First-principles data

CrCl3, sheet, on the lattice of CrBr3; DFT (PBE); EA: 5.44 eV
SnCdS2, sheet; r2SCAN meta-GGA (remark: doubtful); EA: 3.92 eV
GeS2, nanosheet, biaxially strained in plane by -0.8%; HSE06 hybrid DFT; EA: 3.76 eV
SnSSe, nanosheet; DFT (PBE); EA: 5.84 eV
SiP, nanosheet, biaxially strained in plane by -2%; DFT (PBEsol); EA: 3.91 eV
Ge2NBr, sheet; DFT (PBE); EA: 4.20 eV
Mo2Se3S, sheet; DFT-LDA (remark: doubtful); EA: 4.23 eV
TiSSe, nanosheet, cell parameters taken from SnSSe; DFT (PBE) (remark: doubtful); EA: 5.57 eV
GaTe, nanosheet, biaxially strained in plane by +2%; r2SCAN+rVV10; EA: 3.83 eV
InB2N3, sheet, +3% uniaxial strain in its plane, at right angles to a shortest lattice vector; LAK; EA: 1.86 eV
BiTeCl, sheet, +1.6% uniaxial strain along a shortest lattice vector; HSE06+D3(BJ) (remark: doubtful); EA: 3.95 eV
PtSSe, nanosheet; r2SCAN meta-GGA (remark: doubtful); EA: 4.84 eV
CPH6F, nanosheet; DFT (PBEsol) (remark: doubtful); EA: 2.62 eV
W3S4Se2, nanosheet; DFT (PBEsol) (remark: doubtful); EA: 3.40 eV
BiSc3SeTe5, nanosheet; HSE03 (remark: doubtful); EA: 4.06 eV
Hf2TiSe6, sheet, +2% uniaxial strain along a shortest lattice vector, other dimensions held; r2SCAN meta-GGA; EA: 5.34 eV